DFT results

According to r²SCAN-D4/SMD//B3LYP-D4, the aqueous cleavage of the Si-Si bond of SiHF-Si on an edge of a ten-atom silicon cage capped with H, as on a (100) face (a cluster model of silicon), by F⁻ with NH₄⁺ (3 further explicit waters, etchant at 1 mol/L, its parts already together, associative path) (remark: this method missed its lab check; in ωB97M-V/SMD it lies below a neighboring minimum, so is no barrier from that side) has a G_rel of the 3rd TS (Si-O bond-forming step, T = 25 °C, zero at separated reactants) of 59.6 kJ mol⁻¹.
At the DFT-HSE06 level, Ca on Al's site in Ga3AlP4 (P-43m) (an ordered alloy) (remark: a further charge may be stable; not checked against measurements) shows a max. stable charge state q of 0.00 e and a lower end of the stable charge-state range of -1 e.
According to PBEsol ΔSCF on r²SCAN geometries, a Ti atom (bonded to 5 N at 2.00 to 2.13 Å and 1 F at 2.17 Å; bonded to the added F; 4.1 Å into the electrode from the electrode's other outer plane) at interstitial F (2.3 Å into the electrode from the electrode's outer plane) in a stack of amorphous HfO2 between TiN(001) electrodes with 5.2 more O per nm² (remark: atoms' shifts narrowly missed their lab check; one small model of the interface; the stack has a lower, rebuilt form; includes a wider rearrangement of the stack; atoms move off their sites; a lower structure may be missing) has a Ti 2p3/2 BE (vs. EF, calibrated to one measured line) of 455.41 eV, a ΔBE of Ti 2p (reference: mean line inside the electrode, defect absent) of -0.10 eV, a Ti 2p ΔBE (initial-state part, ref. mean BE inside the electrode without the defect) of -0.06 eV and a final-state contribution to the Ti 2p core-level shift relative to the mean line inside the electrode without the defect of -0.04 eV.
According to PBEsol ΔSCF on r²SCAN+rVV10 geometries, a C atom (in C2H5O; bonded to 2 H, O and C) of reacted Si(OEt)4 (split into C6H15FO3Si (with F from the slab, with no bond to the surface) and C2H5O (on Si)) on Si(100)-(2×1), with one F on each dimer atom (coverage 0.85 per nm²) (remark: not checked against measurements; other products may be lower) has a ΔBE C 1s vs. C bonded to 2 H, O and C in Si(OEt)4(g) of -0.30 eV.
At the transition-state theory on r²SCAN+rVV10 level, a single Bi adatom on W(110) (remark: this method missed its lab check on barriers) shows a Γ_hop per path in the easiest direction at 25 °C of 300 s⁻¹, a Γ_hop per path in the easiest direction at 100 °C of 27000 s⁻¹, a Γ_hop per path in the easiest direction at 250 °C of 4.4e+06 s⁻¹ and a Γ_hop per path in the easiest direction at 400 °C of 7.5e+07 s⁻¹.
According to RPBE, diffusion of the pair of substitutional Al and a vacancy on Si sites along the (131) twin boundary in C54 TiSi2 (with a the shortest axis and c the longest) (remark: not checked against measurements) has a segregation energy relative to the same defect in bulk TiSi₂ (negative = favourable) of -1.35 eV.
At the rev-vdW-DF2 level, Ir in place of one Ru atom in the top plane of the Ru(10-11) surface shows a signed vertical distance of Ir above the clean slab's top atoms of 0.02 Å, an off-site relaxation distance of iridium of 0.02 Å, a shortest d(Ir–Ru) of 2.57 Å, a Bader charge on Ir of -0.37 e and a maximal displacement magnitude among host atoms of 0.02 Å.
According to r²SCAN+rVV10 on rev-vdW-DF2 geometries, an ordered monolayer of the carboxylic acid C5H10O2 (R-COOH → RCOO* + ½ H2, R = butyl) on bare Pd(111) (5.09 molecules per nm², 1 per cell) (remark: this kind of calculation missed its lab check; r2SCAN+rVV10's magnetism here may be an artefact; such changes were mostly too negative) has a work-function modification Δϕ due to the coating of -1.30 eV.
At the PBEsol (partly with r²SCAN force constants) + T-matrix and Boltzmann transport level, Hf at the Mg position (Hf_Mg) in periclase (MgO) (charge +1, 1 unpaired electron, no free-carrier scattering, 1e20 defects/cm³) (remark: the same calculation in r2SCAN missed its lab check on dopants that give free carriers; the defect's scattering is probably a little low; leaves out scattering by the defect's spin or reorientation; the force constants are rough; sensitive to a small gap between the defect's levels) shows a phonon thermal conductivity at 200 K of 40.0 W/m·K, a phonon thermal conductivity at 400 K of 25.6 W/m·K and a phonon thermal conductivity at 600 K of 17.9 W/m·K.
According to DFT-r2SCAN, an O atom (bonded to 3 In and 1 Zn; 3.33 Å from the defect) at an O vacancy holding two H (charge +2; as one H on metal and a hydroxyl; the missing O was bonded to 4 Zn; nearest metals Zn at 1.9 Å, Zn at 1.9 Å, Zn at 2.1 Å, Zn at 3.2 Å and Zn at 3.4 Å) in amorphous oxide of In and Zn in the atomic ratio 1:3 (remark: not checked against measurements; a learned potential made the glass; without the cell's charged background, about 0.2 eV higher per unit of positive charge; with the core hole its sign may differ) has an initial-state chemical shift of the O 1s binding energy from its mean in the defect-free film of 0.20 eV and a defect-induced initial-state shift in the O 1s binding energy of the same atom of 0.06 eV.
According to DFT-r2SCAN, N at the O position (N_O) in ferroelectric orthorhombic HfO₂ (on the O site with 3 Hf neighbours at a mean 2.10 Å, net spin 0 μB at charge +3 and 1 μB at charge +2) (remark: it has rearranged away from the named sites; from an extrapolated curve; such values missed their lab check) has a structural relaxation energy of the q = +3 state from the atomic positions of the q = +2 state of 1.73 eV.
According to DFT-HSE06, Fe at the Hf position (Fe_Hf) in HfSiO₄ (I4₁/amd, No. 141) (charge +1, spin 7/2, about C1 symmetry, nucleus: O with 1 Si at 1.63 Å, 1 Fe at 2.03 Å and 1 Hf at 2.13 Å, 2.03 Å from the atom with the most spin) has a Np↑ − Np↓ in the atom's PAW sphere of 0.105 electrons.